At the hybrid DFT (HSE06) level, Y2O2CN2 (No. 164) shows a calculated band gap Eg of 5.2 eV. According to DFT (r2SCAN), PtGeS (No. 29) has a compression modulus of 147 GPa. According to r2SCAN+rVV10, BiAl2As (No. 115) has a density ρ of 5.21 g/cm3, an energy relative to competing phases of 77 meV/atom and a cohesive energy of 3.50 eV atom⁻¹. At the HSE06, on the structure from r2SCAN+rVV10 level, ScSbS3 (No. 11) shows an optical dielectric constant ε∞ calculated with HSE06 of 7.56. At the DFT (r2SCAN) level, Ta6SiC3 (No. 11) shows an avg. imaginary dielectric constant from band-to-band transitions (800–2500 nm) of 44.7, an average C_abs/V of a small sphere in water (λ = 700–1350 nm) of 4.7 μm² per μm³ and an average C_abs/V of a small sphere in water (λ = 400–700 nm) of 13.3 μm² per μm³. According to r2SCAN+U, GaCoLa2O6 (No. 148) has a formation energy per atom of -2.8 eV atom⁻¹. At the DFT (r2SCAN) level, pentlandite Co9S8 (remark: the magnetic order is undecided) shows a net spin moment of 0.0 μ_B/atom. According to DFT (r2SCAN), Re2YSiC (No. 62) has a formation energy per atom of -0.6 eV atom⁻¹. According to DFT (r2SCAN), the (20-1) facet of Y6CN2 (No. 12) has a workfunction of 4.0 eV. At the r2SCAN+U level, MnNiLiO4 (No. 74) shows a frequency of the most intense infrared-active mode of 455 cm⁻¹, an IR intensity of the strongest mode of 1868 km/mol per formula unit, a summed intensity of all IR-active modes per unit volume of 72.88 km/mol per Å³, a strongest IR peak intensity normalized to the sum of all IR intensities of 38 % and a highest Γ-point phonon frequency without LO–TO splitting of 662 cm⁻¹. According to r2SCAN with independent particles and HSE06's gap, Cs2Te2 (No. 55) (gap: HSE06, wavelength: 589, thickness: 500) has a polarization anisotropy of the absorption onset of 0.15 eV, an α(589 nm) of 0.04 per μm, a theoretical maximum solar cell efficiency for a film 500 nm thick of 13.5 % and an ε∞ (IPA) of 5.09. According to DFT (r2SCAN), Zr5Mg2O12 (No. 2) has a BTE-calculated LTC along the a axis at 300 K using r2SCAN of 2.50 W m-1 K-1, a b-axis lattice thermal conductivity at 300 K from the Boltzmann transport equation with r2SCAN of 2.71 W m-1 K-1, a κph ∥ c (300 K, BTE, r2SCAN) of 2.58 W m-1 K-1, a r2SCAN BTE mean free path Λ50 at 50% thermal conductivity accumulation at 300 K of 21.4 nm, a Tr(κL)/3 of the isotopically pure material at 300 K (BTE, r2SCAN functional) of 2.63 W m-1 K-1 and a four-phonon scattering rate of heat-carrying phonons normalized to their total rate at 300 K (Boltzmann equation, r2SCAN functional) of 11.0 %. According to DFT (r2SCAN), orthorhombic MgGeN2 (No. 33) has a phonon thermal conductivity κph in the direction where it is highest, from the Boltzmann equation with r2SCAN at 300 K of 67.57 W m-1 K-1. At the r2SCAN+rVV10 level, Pd3LaSe4 (No. 223) shows a density ρ of 7.35 g/cm3, an energy relative to competing phases of -1 meV/atom, a cohesive energy of 4.53 eV atom⁻¹ and an electronic density of states at the Fermi level N(EF) of 0.41 per eV per atom. At the DFT (r2SCAN) level, Pd2Li2Ge (No. 166) shows a net spin moment of 0.0 μ_B/atom. According to DFT (r2SCAN), CaWO4 (I41/a) has a BTE-calculated LTC along the a axis at 300 K using r2SCAN of 2.92 W m-1 K-1, a b-axis lattice thermal conductivity at 300 K from the Boltzmann transport equation with r2SCAN of 2.92 W m-1 K-1, a κph ∥ c (300 K, BTE, r2SCAN) of 2.64 W m-1 K-1, a r2SCAN BTE mean free path Λ50 at 50% thermal conductivity accumulation at 300 K of 10.8 nm, a Tr(κL)/3 of the isotopically pure material at 300 K (BTE, r2SCAN functional) of 2.84 W m-1 K-1 and a four-phonon scattering rate of heat-carrying phonons normalized to their total rate at 300 K (Boltzmann equation, r2SCAN functional) of 5.3 %. In the lab, CaWO4 (I41/a) shows a thermal conductivity of 4.6 W/(m K) (single crystal).